Calculated properties

According to optB88-vdW, SnAgY2 (space group P4/mmm) has a formation energy of -0.51 eV per atom.

At the HSE06 level, a (10-10)-oriented surface of InAuSc (space group P6_3/mmc) (film thickness 12.4 Å) shows an electronic DOS in a window of about ±0.2 eV centered on the Fermi energy of 0.486 states/eV per atom.

According to r²SCAN, a neutral W interstitial (W_i) in W2InCuO8 (space group P2) (supercell of 24 atoms) has a net spin magnetic moment per cell of 2 μB.

According to r2SCAN+D3(BJ), a sheet of Sb2AsS2 (space group C2/m) (2 layers) has an IP of 4.59 eV.

According to r²SCAN, a Zn dopant on a Cd site (ZnCd) in CdNiF6 (space group R-3) (1 of 4 replaced) has a calculated maximum gap around the Fermi energy of 1.597 eV and a calculated E_LUMO − E_HOMO of 1.597 eV.

According to HSE06, a (110)-oriented surface of MgSO4 (space group I4_1/amd) (film thickness 9.3 Å) has a calculated electronic band gap of 7.12 eV.

According to r²SCAN, P substituting for S (site 2 of 3) in MgS (space group P63mc) (1 in 24) has a net spin magnetic moment per cell of 1 μB and a highest spin magnetic moment among all atomic sites of 0.328 μB.

At the PET-OMAD-S (machine-learned potential) level, a (001)-oriented surface of orthorhombic KCN (space group Pmmn) (film thickness 21.1 Å) shows a surface energy per unit area of 0.29 J m-2.

At the rev-vdW-DF2 level, a (110)-oriented surface of Al5Y4La (space group P4/mmm) (film thickness 10.2 Å) (remark: doubtful: it includes the strain energy of another functional's geometry) shows a surface energy per unit area of 1.22 J m-2.

According to PBEsol, a Ba dopant on a K site (Ba_K) in perovskite VKF3 (1 of 8 replaced) (remark: not the ground state) has a net spin magnetic moment per cell of 25 μB and a highest spin magnetic moment among all atomic sites of 2.417 μB.

At the HSE06 level, a Ga dopant on an In site (GaIn) in InPd7 (space group Fm-3m) (1 of 4 replaced) shows a ΔE_sub of 0.00 eV.

According to r²SCAN, a (100)-oriented surface of Ga3ZnCa (space group I-4m2) (film thickness 8.3 Å) has a workfunction of 3.93 eV.

According to r²SCAN, the (10-10) surface of Ti3Nb3Ge2Si (space group P-62m) (17.7 Å film) has an electronic DOS in a window of about ±0.2 eV centered on the Fermi energy of 0.581 states/eV per atom.

At the PET-MAD-S 1.6 (machine-learned potential) level, ZnGa2Po3Te (space group Cm) shows a VRH shear modulus G of 18.52 GPa, an E_Hill of 46.75 GPa, a highest Gamma-point phonon wavenumber of the calculated cell of 207.5 cm⁻¹, a mixing energy relative to ZnGa2Po4 and ZnGa2Te4 in the Fmm2 structure of 8.817 meV atom⁻¹, a ν (Hill average) of 0.262 and a longitudinal wave speed cL in a polycrystal of 2.860 km/s.

According to r²SCAN, a (0001)-oriented surface of C40 TaGe2 (film thickness 9.0 Å) has an electronic DOS in a window of about ±0.2 eV centered on the Fermi energy of 0.504 states/eV per atom.

According to PBEsol, Rb2K4SbBi (space group P-6m2) has a calculated E_LUMO − E_HOMO of 0.080 eV.

According to PET-MAD-S 1.6 (machine-learned potential), VW3CN3 (space group P3m1) has a formation energy of -0.44 eV per atom.

At the HSE06 level, a P dopant on a C site (PC) in MAX-phase GaTa2C (1 of 8 replaced) (remark: doubtful) shows a ΔE_sub of 2.41 eV.

Experiment gives CoNaF3 (Pnma) an ordered moment of 3.4 μB (for Co, 4.2 K). According to r2SCAN+rVV10, CaIrO3-type CoNaF3 has a highest spin magnetic moment among all atomic sites of 2.692 μB.

At the r2SCAN+D3(BJ) level, a neutral Ga antisite on the Se site (GaSe) (site 6 of 7) in AlGa7Se7S (space group P3m1) (supercell of 48 atoms) (remark: doubtful: the moment doesn't fit the electron count, so bands are partly filled on this k-mesh) shows a net spin magnetic moment per cell of 0.625 μB and a highest spin magnetic moment among all atomic sites of 0.097 μB.

According to HISS, a Li dopant on a Zn site (Li_Zn) (4-fold site) in VZn2O4 (space group Imma) (1 of 8 replaced) (remark: doubtful) has a calculated maximum gap around the Fermi energy of 1.496 eV.

At the HSE06 level, a (100)-oriented surface of WYN3 (space group Ama2) (film thickness 3.7 Å) shows a conduction band minimum below the vacuum level of 2.48 eV.

At the HISS level, ordered Hg0.5Zn0.5S (space group Pna2_1) shows a calculated lowest direct bandgap of 2.160 eV.

According to r2SCAN+SOC, an Au dopant on an Ir site (AuIr) (14-fold site) in Ir5Sc2P2 (space group P4/mmm) (1 of 20 replaced) (remark: doubtful: it includes the strain energy of another functional's geometry) has a ΔE_sub of -0.02 eV.

According to r²SCAN, a F dopant on an O site (FO) in MnZrSr2O6 (space group Fm-3m) (1 of 24 replaced) (remark: not the ground state) has an a-axis lattice constant of 7.954 Å, an average nearest-neighbor distance at the 2-coordinate dopant site of 2.081 Å and a relative change in volume per atom of 1.573 %.

According to PBEsol0+SOC, In8PAs6Sb (space group Cm) has a calculated maximum gap around the Fermi energy of 0.500 eV and a calculated E_LUMO − E_HOMO of 0.500 eV.

According to PBEsol, Al3Cu2Ru (space group P4/mmm) has a c33 of 225.7 GPa, a c44 of 106.3 GPa, a ν (Hill average) of 0.273, a longitudinal wave speed cL in a polycrystal of 6.371 km/s, a polycrystalline shear wave velocity of 3.558 km/s and a Debye temperature from elastic constants of 501.2 K.

According to r²SCAN, Tl2SeI4 (space group I4/mmm) has a formation energy of -0.54 eV per atom.

According to r2SCAN+SOC, the (001) surface of VMo2 (space group I4/mmm) (4.6 Å film) has a workfunction of 3.92 eV.

According to HSE06, a Ga dopant on a Cd site (GaCd) in Zn3CdSe3Te (space group R3m) (1 of 4 replaced) has a calculated maximum gap around the Fermi energy of 1.442 eV and a calculated E_LUMO − E_HOMO of 0.000 eV.

According to r²SCAN, a (110)-oriented surface of ZnRhIrSi (space group F-43m) (film thickness 4.2 Å) has an average nearest-neighbour interatomic distance of 2.462 Å, a film thickness measured between the outermost atomic centers of 2.737 Å and a minimum nearest-neighbour distance of 2.405 Å.

At the SOGGA level, NiPt2Fe9 (space group P4/mmm) shows an electronic DOS in a window of about ±0.4 eV centered on the Fermi energy of 1.162 states/eV per atom, a spin polarization ratio near the Fermi energy of -34.03 % and a highest spin magnetic moment among all atomic sites of 2.659 μB.